Simulation summary

CdZnIn$_4$O$_8$ (R3m), neutral zinc vacancy defect, 56 atoms/cell
functional: PBEsol+D3(BJ)
M$_{tot}$ per cell: 2 Bohr magnetons
highest spin magnetic moment among all atomic sites: 0.159 Bohr magnetons

zirconium trisulphide, chlorine substitutional on sulfur (3-fold site) in a sheet, doped with 4.17% chlorine
functional: r2SCAN
remark: doubtful
M$_{tot}$ per cell: 0.333 Bohr magnetons
highest spin magnetic moment among all atomic sites: 0.184 Bohr magnetons

WMo$_3$S$_4$Te$_4$ (P-6m2), bromine substitutional on sulfur (next to 3 Mo), substitution level 1/16
functional: rVV10
remark: doubtful
M$_{tot}$ per cell: 0.165 Bohr magnetons
highest spin magnetic moment among all atomic sites: 0.061 Bohr magnetons

Cs2LiCoC6N6 (Fm-3m), neutral N-on-C antisite, 32-atom cell
functional: PBEsol
M$_{tot}$ per cell: 1 Bohr magnetons
highest spin magnetic moment among all atomic sites: 0.529 Bohr magnetons

tetragonal LaVO4 (I41/amd), Li substituting for V, 1 in 6
functional: r2SCAN
M$_{tot}$ per cell: 4 Bohr magnetons
highest spin magnetic moment among all atomic sites: 0.807 Bohr magnetons

Mg2VO4 (Fd-3m), Sc substituting for V, 1 in 4
functional: HSE06
M$_{tot}$ per cell: 2 Bohr magnetons
highest spin magnetic moment among all atomic sites: 0.809 Bohr magnetons

B4PAs2Sb (Pmm2), neutral P vacancy, 32-atom cell
functional: HSE06
remark: doubtful
M$_{tot}$ per cell: 0.000 Bohr magnetons
highest spin magnetic moment among all atomic sites: 0.000 Bohr magnetons

silicon(IV) oxide (I-42d), lithium substitutional on silicon, doped with 12.5% lithium
functional: r2SCAN
M$_{tot}$ per cell: 3 Bohr magnetons
highest spin magnetic moment among all atomic sites: 0.548 Bohr magnetons

AgSe2NbO7 (Cmcm), Bi substituting for Se, 1 in 8
functional: r2SCAN+D3(BJ)
M$_{tot}$ per cell: 1 Bohr magnetons
highest spin magnetic moment among all atomic sites: 0.243 Bohr magnetons

KReO4 (C2/c), Sr substituting for K, 1 in 4
functional: r2SCAN
remark: doubtful
M$_{tot}$ per cell: 0.999 Bohr magnetons

Gd$_7$RuI$_{12}$ (R-3), bromine substitutional on iodine (site 2 of 2), doped with 8.33% bromine
functional: TASK
remark: doubtful
M$_{tot}$ per cell: 52 Bohr magnetons
highest spin magnetic moment among all atomic sites: 7.085 Bohr magnetons

Mg$_3$Cd$_2$ZnS$_6$ (P3m1), aluminum substitutional on zinc, substitution level 1/4
functional: DD-RSH-CAM
remark: doubtful
M$_{tot}$ per cell: 0.000 Bohr magnetons
highest spin magnetic moment among all atomic sites: 0.000 Bohr magnetons

silver tetracyanoborate (P-43m), selenium substitutional on nitrogen, substitution level 1/16
functional: PBEsol
M$_{tot}$ per cell: 1 Bohr magnetons
highest spin magnetic moment among all atomic sites: 0.328 Bohr magnetons

CaY2O4 (Fd-3m), Pb substituting for Y, 1 in 16
functional: PBEsol
M$_{tot}$ per cell: 1 Bohr magnetons
highest spin magnetic moment among all atomic sites: 0.188 Bohr magnetons

Ni2SiO4 (Fd-3m), Be substituting for Ni, 12.5% Be
functional: LMBJ
M$_{tot}$ per cell: 14 Bohr magnetons
highest spin magnetic moment among all atomic sites: 1.799 Bohr magnetons

KSrRhH$_6$ (F-43m), neutral rhodium vacancy defect, 36 atoms/cell
functional: HSE06
remark: doubtful
M$_{tot}$ per cell: 0.000 Bohr magnetons
highest spin magnetic moment among all atomic sites: 0.000 Bohr magnetons

Li$_2$MnTeO$_6$ (C2), neutral oxygen vacancy defect (site 2 of 3), 30 atoms/cell
functional: PBEsol
M$_{tot}$ per cell: 9 Bohr magnetons
highest spin magnetic moment among all atomic sites: 2.446 Bohr magnetons

cesium nonachlorodibismuthate (P321), cadmium substitutional on bismuth, substitution level 1/4
functional: r2SCAN
remark: doubtful: the moment doesn't fit the electron count, so bands are partly filled on this k-mesh
M$_{tot}$ per cell: 0.555 Bohr magnetons
highest spin magnetic moment among all atomic sites: 0.059 Bohr magnetons

rhombohedral KNbO3 (R3m), Zn substituting for Nb, 1 in 7
functional: PBEsol+U
M$_{tot}$ per cell: 0.999 Bohr magnetons
highest spin magnetic moment among all atomic sites: 0.057 Bohr magnetons

CdHgC$_4$N$_4$S$_4$ (I-4), phosphorus substitutional on sulfur, doped with 12.5% phosphorus
functional: r2SCAN
M$_{tot}$ per cell: 1 Bohr magnetons
highest spin magnetic moment among all atomic sites: 0.229 Bohr magnetons

Mg$_2$ZnS$_2$Se (Cmc2$_1$), bismuth substitutional on zinc, substitution level 1/8
functional: PBEsol
M$_{tot}$ per cell: 1 Bohr magnetons
highest spin magnetic moment among all atomic sites: 0.266 Bohr magnetons

copper germanium telluride (Cm), vanadium substitutional on germanium, substitution level 1/5
functional: HSE06
M$_{tot}$ per cell: 1.952 Bohr magnetons
highest spin magnetic moment among all atomic sites: 2.126 Bohr magnetons

pyrite-type GeN$_2$, magnesium substitutional on germanium, doped with 25% magnesium
functional: LMBJ
remark: doubtful
M$_{tot}$ per cell: 2 Bohr magnetons

Ba$_2$WO$_5$ (Pnma), cobalt substitutional on tungsten, substitution level 1/4
functional: r2SCAN
M$_{tot}$ per cell: 3 Bohr magnetons
highest spin magnetic moment among all atomic sites: 1.658 Bohr magnetons

ilmenite-type calcium metastannate, cobalt substitutional on tin, substitution level 1/8
functional: r2SCAN+rVV10
M$_{tot}$ per cell: 5 Bohr magnetons
highest spin magnetic moment among all atomic sites: 3.217 Bohr magnetons

SrIn$_2$I$_4$ (C2/m), tellurium substitutional on iodine (3-fold site), substitution level 1/20
functional: BEEF-vdW
M$_{tot}$ per cell: 1.003 Bohr magnetons
highest spin magnetic moment among all atomic sites: 0.254 Bohr magnetons

Zn$_2$SnSiN$_4$ (Pmn2$_1$), bismuth substitutional on silicon, substitution level 1/4
functional: MS-B86bl
M$_{tot}$ per cell: 0.926 Bohr magnetons
highest spin magnetic moment among all atomic sites: 0.151 Bohr magnetons

Ba4N2HBr (R-3m), neutral Ba vacancy (6-fold site), 32-atom cell
functional: SCAN+rVV10
M$_{tot}$ per cell: 1.999 Bohr magnetons
highest spin magnetic moment among all atomic sites: 0.456 Bohr magnetons

Zr$_3$GeO$_8$ (I-42m), neutral lithium interstitial, 24 atoms/cell
functional: PBEsol
remark: doubtful: the moment doesn't fit the electron count, so bands are partly filled on this k-mesh
M$_{tot}$ per cell: 0.827 Bohr magnetons
highest spin magnetic moment among all atomic sites: 0.088 Bohr magnetons

Ba$_2$Ag$_2$SeTeF$_2$ (P4mm), bismuth substitutional on selenium, substitution level 1/4
functional: r2SCAN
remark: doubtful
M$_{tot}$ per cell: 0.333 Bohr magnetons
highest spin magnetic moment among all atomic sites: 0.080 Bohr magnetons

Zn$_7$S$_4$Te$_3$ (R3m), neutral copper interstitial, 42 atoms/cell
functional: optPBE-vdW
remark: doubtful: the moment doesn't fit the electron count, so bands are partly filled on this k-mesh
M$_{tot}$ per cell: 0.695 Bohr magnetons
highest spin magnetic moment among all atomic sites: 0.072 Bohr magnetons

Cd4Hg4S5Te3 (Pm), Sb substituting for Te (site 1 of 3), 1 in 6
functional: LDA
remark: doubtful: the moment doesn't fit the electron count, so bands are partly filled on this k-mesh
M$_{tot}$ per cell: 0.665 Bohr magnetons
highest spin magnetic moment among all atomic sites: 0.270 Bohr magnetons